First-principles data

An O atom (neighbours Ga at 1.85 Å (which has 4 O), Zn at 2.04 Å (3 O), In at 2.18 Å (5 O), Zn at 2.43 Å (5 O); 3.59 Å from the defect) at an O vacancy with one H 3.5 Å away (charge -1; as H on metal; the missing O was bonded to 2 In and 1 Zn; the metals nearest to the vacant site are In at 1.6 Å, Zn at 1.7 Å, Zn at 1.8 Å, In at 3.6 Å and Zn at 4.0 Å) in In-Ga-Zn oxide (amorphous, 2:1:2 metal atomic ratio) was studied in r2SCAN (remark: not checked against measurements; a learned potential made the glass; metals trap two of the electrons, and in HSE06 such forms are almost never as stable as charge +1; without the cell's charged background, about 0.2 eV higher per unit of positive charge; with the core hole its sign may differ), where its initial-state chemical shift of the O 1s binding energy from its mean in the defect-free film equals 0.08 eV and its O 1s BE shift (initial state only, same atom, defective minus pristine) equals -0.31 eV. An O atom (bonded to 1 Ga and 3 Zn; 3.38 Å from the defect) at an O vacancy (charge 0; the missing O was bonded to 3 Ga; nearest metals Ga at 1.4 Å, Ga at 1.7 Å, Ga at 2.4 Å, Zn at 3.4 Å and Zn at 3.7 Å) in amorphous gallium zinc oxide with an atomic Ga:Zn ratio of 1:2 was studied in r2SCAN (remark: not checked against measurements; a learned potential made the glass; includes a lasting rearrangement of the glass; with the core hole its sign may differ), where its initial-state chemical shift of the O 1s binding energy from its mean in the defect-free film equals 0.28 eV and its O 1s BE shift (initial state only, same atom, defective minus pristine) equals 0.09 eV. An O atom (bonded to 3 In and 1 Zn; 3.77 Å from the defect) at interstitial H (charge +1; as a hydroxyl; nearest metals Zn at 2.4 Å, Zn at 2.5 Å, Zn at 2.7 Å, Zn at 2.8 Å and Ga at 3.1 Å) in amorphous In-Ga-Zn oxide (In:Ga:Zn = 3:1:2) was studied in r2SCAN (remark: not checked against measurements; a learned potential made the glass; without the cell's charged background, about 0.2 eV higher per unit of positive charge; with the core hole its sign may differ), where its initial-state chemical shift of the O 1s binding energy from its mean in the defect-free film equals -0.19 eV and its O 1s BE shift (initial state only, same atom, defective minus pristine) equals -0.33 eV. An O atom (bonded to 3 In; 2.85 Å from the defect) at interstitial H (charge -1; as a hydroxyl; nearest metals Ga at 2.5 Å, In at 2.7 Å, In at 2.8 Å, In at 3.0 Å and Ga at 3.0 Å) in In-Ga-Zn oxide (amorphous, 2:3:1 metal atomic ratio) was studied in r2SCAN (remark: not checked against measurements; a learned potential made the glass; it may ionize in a larger cell; metals trap two of the electrons, and in HSE06 such forms are almost never as stable as charge +1; without the cell's charged background, about 0.2 eV higher per unit of positive charge; with the core hole its sign may differ), where its initial-state chemical shift of the O 1s binding energy from its mean in the defect-free film equals -0.37 eV and its O 1s BE shift (initial state only, same atom, defective minus pristine) equals 0.07 eV. An O atom (bonded to 1 Ga and 3 Zn; 3.22 Å from the defect) at interstitial H (charge -1; as a hydroxyl; nearest metals Zn at 2.3 Å, Zn at 2.5 Å, Zn at 2.8 Å, Zn at 3.0 Å and Zn at 3.4 Å) in amorphous gallium zinc oxide with an atomic Ga:Zn ratio of 1:5 was studied in r2SCAN (remark: not checked against measurements; a learned potential made the glass; metals trap two of the electrons, and in HSE06 such forms are almost never as stable as charge +1; includes a lasting rearrangement of the glass; without the cell's charged background, about 0.2 eV higher per unit of positive charge; with the core hole its sign may differ), where its initial-state chemical shift of the O 1s binding energy from its mean in the defect-free film equals 0.20 eV and its O 1s BE shift (initial state only, same atom, defective minus pristine) equals -0.02 eV. An O atom (bonded to 4 Zn; 3.97 Å from the defect) at interstitial H (charge -1; as a hydroxyl; nearest metals Zn at 2.5 Å, Zn at 2.5 Å, Zn at 2.5 Å, Zn at 2.8 Å and Ga at 3.2 Å) in In-Ga-Zn oxide (amorphous, 1:1:4 metal atomic ratio) was studied in r2SCAN (remark: not checked against measurements; a learned potential made the glass; it may ionize in a larger cell; metals trap two of the electrons, and in HSE06 such forms are almost never as stable as charge +1; without the cell's charged background, about 0.2 eV higher per unit of positive charge; with the core hole its sign may differ), where its initial-state chemical shift of the O 1s binding energy from its mean in the defect-free film equals 0.33 eV and its O 1s BE shift (initial state only, same atom, defective minus pristine) equals 0.23 eV. An O atom (neighbours Ga at 1.86 Å (which has 4 O), In at 2.12 Å (6 O), In at 2.14 Å (5 O); 2.58 Å from the defect) at interstitial H (charge -1; as H on metal; nearest metals In at 1.8 Å, In at 1.8 Å, Ga at 3.0 Å, Ga at 3.1 Å and In at 3.3 Å) in amorphous In-Ga oxide (In:Ga = 2:1) was studied in r2SCAN (remark: not checked against measurements; a learned potential made the glass; usually not the lowest form at this charge; without the cell's charged background, about 0.2 eV higher per unit of positive charge; with the core hole its sign may differ), where its initial-state chemical shift of the O 1s binding energy from its mean in the defect-free film equals -0.86 eV and its O 1s BE shift (initial state only, same atom, defective minus pristine) equals -0.66 eV. Within r2SCAN, an O atom (bonded to 4 In; 3.12 Å from the defect) at interstitial H (charge -1; as a hydroxyl; nearest metals Ga at 2.4 Å, In at 2.5 Å, In at 2.6 Å, Ga at 2.9 Å and In at 3.1 Å) in In-Ga-Zn oxide (amorphous, 3:1:1 metal atomic ratio) (remark: not checked against measurements; a learned potential made the glass; it may ionize in a larger cell; metals trap two of the electrons, and in HSE06 such forms are almost never as stable as charge +1; includes a lasting rearrangement of the glass; without the cell's charged background, about 0.2 eV higher per unit of positive charge; with the core hole its sign may differ) is found to have an initial-state chemical shift of the O 1s binding energy from its mean in the defect-free film of 0.41 eV and an O 1s BE shift (initial state only, same atom, defective minus pristine) of 0.17 eV. An O atom (bonded to 2 In and 2 Ga; 2.79 Å from the defect) at interstitial H (charge +1; as a hydroxyl; nearest metals Ga at 2.4 Å, Ga at 2.7 Å, In at 2.8 Å, In at 2.8 Å and In at 2.8 Å) in amorphous indium gallium oxide with an atomic In:Ga ratio of 1:1 was studied in r2SCAN (remark: not checked against measurements; a learned potential made the glass; without the cell's charged background, about 0.2 eV higher per unit of positive charge; with the core hole its sign may differ), where its initial-state chemical shift of the O 1s binding energy from its mean in the defect-free film equals 0.63 eV and its O 1s BE shift (initial state only, same atom, defective minus pristine) equals 0.16 eV. Within r2SCAN, an O atom (bonded to 1 In, 1 Ga and 1 Zn; 3.23 Å from the defect) at an O vacancy holding one H (charge +1; as H on metal; the missing O was bonded to 2 In and 1 Ga; nearest metals Ga at 1.7 Å, In at 2.2 Å, In at 2.3 Å, Ga at 3.0 Å and Zn at 3.1 Å) in reduced-density amorphous InGaZnO4 (ρ = 4.75 g cm⁻³) (remark: not checked against measurements; a learned potential made the glass; without the cell's charged background, about 0.2 eV higher per unit of positive charge; with the core hole its sign may differ) is found to have an initial-state chemical shift of the O 1s binding energy from its mean in the defect-free film of 0.08 eV and an O 1s BE shift (initial state only, same atom, defective minus pristine) of -0.13 eV. Within r2SCAN, an O atom (bonded to 3 In and 1 Zn; 3.62 Å from the defect) at an O vacancy with one H 3.1 Å away (charge -1; as H on metal; the missing O was bonded to 3 In; the metals nearest to the vacant site are In at 1.5 Å, In at 2.1 Å, In at 2.4 Å, Zn at 2.4 Å and In at 3.6 Å) in amorphous indium zinc oxide with an atomic In:Zn ratio of 2:1 (remark: not checked against measurements; a learned potential made the glass; it may ionize in a larger cell; metals trap two of the electrons, and in HSE06 such forms are almost never as stable as charge +1; includes a lasting rearrangement of the glass; without the cell's charged background, about 0.2 eV higher per unit of positive charge; with the core hole its sign may differ) is found to have an initial-state chemical shift of the O 1s binding energy from its mean in the defect-free film of 0.54 eV and an O 1s BE shift (initial state only, same atom, defective minus pristine) of -0.25 eV. An O atom (bonded to 3 In and 1 Zn; 3.69 Å from the defect) at interstitial H (charge -1; as a hydroxyl; nearest metals Zn at 2.5 Å, In at 2.6 Å, In at 2.8 Å, Zn at 2.8 Å and In at 3.5 Å) in amorphous indium zinc oxide with an atomic In:Zn ratio of 1:1 was studied in r2SCAN (remark: not checked against measurements; a learned potential made the glass; it may ionize in a larger cell; metals trap two of the electrons, and in HSE06 such forms are almost never as stable as charge +1; includes a lasting rearrangement of the glass; without the cell's charged background, about 0.2 eV higher per unit of positive charge; with the core hole its sign may differ), where its initial-state chemical shift of the O 1s binding energy from its mean in the defect-free film equals 0.41 eV and its O 1s BE shift (initial state only, same atom, defective minus pristine) equals 0.07 eV. An O atom (bonded to 2 Ga and 1 Zn; 3.60 Å from the defect) at an O vacancy with one H 2.2 Å away (charge -1; as H on metal; the missing O was bonded to 2 Ga and 2 Zn; the metals nearest to the vacant site are Ga at 1.4 Å, Ga at 1.6 Å, Zn at 2.1 Å, Zn at 2.6 Å and Zn at 2.7 Å) in amorphous gallium zinc oxide with an atomic Ga:Zn ratio of 1:1 was studied in r2SCAN (remark: not checked against measurements; a learned potential made the glass; metals trap two of the electrons; without the cell's charged background, about 0.2 eV higher per unit of positive charge; with the core hole its sign may differ), where its initial-state chemical shift of the O 1s binding energy from its mean in the defect-free film equals -0.28 eV and its O 1s BE shift (initial state only, same atom, defective minus pristine) equals 0.22 eV. Within r2SCAN, an O atom (neighbours Ga at 1.91 Å (which has 4 O), In at 2.05 Å (5 O), In at 2.14 Å (5 O); 2.52 Å from the defect) at an O vacancy holding one H (charge -1; as H on metal; the missing O was bonded to 2 In, 1 Ga and 1 Zn; nearest metals Ga at 1.9 Å, Zn at 2.1 Å, In at 2.2 Å, In at 2.4 Å and In at 3.6 Å) in In-Ga-Zn oxide (amorphous, 3:2:1 metal atomic ratio) (remark: not checked against measurements; a learned potential made the glass; it may ionize in a larger cell; metals trap two of the electrons, and in HSE06 such forms are almost never as stable as charge +1; without the cell's charged background, about 0.2 eV higher per unit of positive charge; with the core hole its sign may differ) is found to have an initial-state chemical shift of the O 1s binding energy from its mean in the defect-free film of -0.75 eV and an O 1s BE shift (initial state only, same atom, defective minus pristine) of -0.67 eV. An O atom (bonded to 4 In; 3.34 Å from the defect) at interstitial H (charge -1; as a hydroxyl; nearest metals In at 2.6 Å, In at 2.6 Å, In at 2.8 Å, In at 2.9 Å and Zn at 2.9 Å) in In-Ga-Zn oxide (amorphous, 10:1:1 metal atomic ratio) was studied in r2SCAN (remark: not checked against measurements; a learned potential made the glass; metals trap two of the electrons, and in HSE06 such forms are almost never as stable as charge +1; includes a lasting rearrangement of the glass; without the cell's charged background, about 0.2 eV higher per unit of positive charge; with the core hole its sign may differ), where its initial-state chemical shift of the O 1s binding energy from its mean in the defect-free film equals -0.03 eV and its O 1s BE shift (initial state only, same atom, defective minus pristine) equals -0.11 eV. An O atom (bonded to 3 In and 1 Zn; 3.69 Å from the defect) at interstitial H (charge -1; as a hydroxyl; nearest metals Zn at 2.2 Å, Zn at 2.5 Å, Zn at 2.6 Å, In at 2.8 Å and In at 2.9 Å) in amorphous indium zinc oxide with an atomic In:Zn ratio of 1:2 was studied in r2SCAN (remark: not checked against measurements; a learned potential made the glass; it may ionize in a larger cell; metals trap two of the electrons, and in HSE06 such forms are almost never as stable as charge +1; without the cell's charged background, about 0.2 eV higher per unit of positive charge; with the core hole its sign may differ), where its initial-state chemical shift of the O 1s binding energy from its mean in the defect-free film equals 0.24 eV and its O 1s BE shift (initial state only, same atom, defective minus pristine) equals -0.07 eV.